DFT results

GaIn3P4 [Cm] | r²SCAN | mean distance between the indium site and the 4 closest atoms: 2.544 Å
ScInN2 [Cm] | LDA | mean distance between the indium site and the 4 closest atoms: 2.133 Å
In2S3 [Cc] | PBEsol | mean distance between the indium site and the 4 closest atoms: 2.512 Å
InAl2BN4 [Cm] | PBE+D3(BJ) | mean distance between the indium site and the 4 closest atoms: 2.123 Å